Simulation summary

With PET-OMat-S (machine-learned potential), we obtain for Mg2Sc2MoWO8 (C2/m) (remark: not the ground state; doubtful: it relaxed to a cell whose proportions differ from the given one's by over 8%; without LO-TO splitting) a highest-frequency Γ mode without LO–TO splitting of 584 cm⁻¹.
With LDA, we obtain for cubic calcium metasilicate perovskite (Pm3̄m, cubic) (remark: without LO-TO splitting) a highest-frequency Γ mode without LO–TO splitting of 768 cm⁻¹.